Zr3Pt electrode on silica by r2SCAN (remark: a learned potential made the glass) => Φm,eff 3.677 eV, vacuum WF of the gate electrode with the dielectric removed 3.295 eV, work of adhesion Wad for rigid separation 2.985 J m-2
largely disordered Mg on amorphous HfSiO4 with 7 O/nm² between them by r2SCAN (remark: a learned potential made the glass; this method failed its lab check) => Φm,eff 3.836 eV
crystalline chromium electrode on alumina, with 4.5 O/nm² at the interface by r2SCAN (remark: a learned potential made the glass; this method failed its lab check) => Φm,eff 4.533 eV
WZr electrode on alumina by r2SCAN (remark: a learned potential made the glass; this method failed a lab check: effective work function on HfO₂) => Φm,eff 3.711 eV
largely disordered PbTi electrode on zirconia by r2SCAN (remark: a learned potential made the glass; this method failed its lab check) => Φm,eff 3.712 eV
crystalline Ru3Al on amorphous ZrO2 with 4.5 O/nm² between them by r2SCAN (remark: a learned potential made the glass; this method failed its lab check) => Φm,eff 4.599 eV
MgW on amorphous SiO2 by r2SCAN (remark: a learned potential made the glass) => Φm,eff 3.329 eV, vacuum WF of the gate electrode with the dielectric removed 3.340 eV, work of adhesion Wad for rigid separation 1.324 J m-2
AlSn electrode on zirconia by r2SCAN (remark: a learned potential made the glass; this method failed a lab check: effective work function on HfO₂) => Φm,eff 3.720 eV
crystalline MoZrC2 electrode on zirconia, with 4.5 O/nm² at the interface by r2SCAN (remark: a learned potential made the glass; this method failed its lab check) => Φm,eff 3.850 eV
crystalline Ta3MoN4 electrode on zirconia, with 2 O/nm² at the interface by r2SCAN (remark: a learned potential made the glass; this method failed its lab check) => Φm,eff 4.999 eV
TcTi electrode on hafnium oxide by r2SCAN (remark: a learned potential made the glass; this method failed a lab check: effective work function on HfO₂) => Φm,eff 3.853 eV
crystalline Ru3Ir electrode on hafnium oxide, with 2 O/nm² at the interface by r2SCAN (remark: a learned potential made the glass; this method failed its lab check) => Φm,eff 4.859 eV
largely disordered Mo3Y electrode on hafnium oxide, with 7 O/nm² at the interface by r2SCAN (remark: a learned potential made the glass; this method failed its lab check) => Φm,eff 3.554 eV
largely disordered Ni3Hf on amorphous ZrO2 with 7 O/nm² between them by r2SCAN (remark: a learned potential made the glass; this method failed its lab check) => Φm,eff 4.061 eV
largely disordered Zr3Ru electrode on hafnium oxide, with 7 O/nm² at the interface by r2SCAN (remark: a learned potential made the glass; this method failed its lab check) => Φm,eff 3.487 eV
MgPt electrode on hafnium oxide by r2SCAN (remark: a learned potential made the glass; this method failed a lab check: effective work function on HfO₂) => Φm,eff 3.788 eV
largely disordered Mg3Ba electrode on alumina by r2SCAN (remark: a learned potential made the glass; this method failed its lab check) => Φm,eff 3.038 eV
crystalline Ti3NbN4 electrode on hafnium oxide, with 4.5 O/nm² at the interface by r2SCAN (remark: a learned potential made the glass; this method failed its lab check) => Φm,eff 5.000 eV
Lu3W electrode on hafnium oxide by r2SCAN (remark: a learned potential made the glass; this method failed a lab check: effective work function on HfO₂) => Φm,eff 3.322 eV
largely disordered BeTl electrode on alumina, with 7 O/nm² at the interface by r2SCAN (remark: a learned potential made the glass; this method failed its lab check) => Φm,eff 4.305 eV
largely disordered MgTc electrode on alumina, with 2 O/nm² at the interface by r2SCAN (remark: a learned potential made the glass; this method failed its lab check) => Φm,eff 3.978 eV
Ru3Ir electrode on zirconia by r2SCAN (remark: a learned potential made the glass; this method failed a lab check: effective work function on HfO₂) => Φm,eff 4.592 eV
crystalline AlRe on amorphous Al2O3 by r2SCAN (remark: a learned potential made the glass; this method failed its lab check) => Φm,eff 4.371 eV
chromium electrode on zirconia by r2SCAN (remark: a learned potential made the glass; this method failed a lab check: effective work function on HfO₂) => Φm,eff 4.080 eV
crystalline Pd3V on amorphous ZrO2 by r2SCAN (remark: a learned potential made the glass; this method failed its lab check) => Φm,eff 4.539 eV
crystalline V3AlN4 electrode on alumina by r2SCAN (remark: a learned potential made the glass; this method failed its lab check) => Φm,eff 3.485 eV
crystalline AgRh electrode on hafnium oxide by r2SCAN (remark: a learned potential made the glass; this method failed its lab check) => Φm,eff 4.855 eV
Al3Ir electrode on silica by r2SCAN (remark: a learned potential made the glass) => Φm,eff 3.890 eV, vacuum WF of the gate electrode with the dielectric removed 4.110 eV, work of adhesion Wad for rigid separation 0.915 J m-2
crystalline HfNbC2 electrode on alumina, with 7 O/nm² at the interface by r2SCAN (remark: a learned potential made the glass; this method failed its lab check) => Φm,eff 4.015 eV
crystalline Zr3AlC4 electrode on alumina, with 2 O/nm² at the interface by r2SCAN (remark: a learned potential made the glass; this method failed its lab check) => Φm,eff 3.430 eV
crystalline tantalum electrode on zirconia, with 7 O/nm² at the interface by r2SCAN (remark: a learned potential made the glass; this method failed its lab check) => Φm,eff 3.781 eV
largely disordered yttrium electrode on hafnium silicate, with 7 O/nm² at the interface by r2SCAN (remark: a learned potential made the glass; this method failed its lab check) => Φm,eff 3.635 eV